- Si(100)-(2×1), with one NH2 and one H on each dimer, and every NH2 on the same side of the row versus amorphous SiO2 with 4.1 OH per nm², initial uptake of Mo(CO)6 with no inhibitor, precursor at 10 Pa: transition-state theory on ωB97M-V//r²SCAN+rVV10 (no better than guessing on published processes) (remark: r2SCAN+rVV10 missed its lab check on sticking probabilities; first steps on ideal surfaces, not a film's selectivity; one patch of a glass that a learned potential made; the slab has a lower form; this approach missed its lab check on selectivity) log10 of the uptake rate on nitrided Si over that on SiO2 (150 °C) -7.7, log10 of the uptake rate on nitrided Si over that on SiO2 (250 °C) -6.2, log10 of the uptake rate on nitrided Si over that on SiO2 (350 °C) -5.1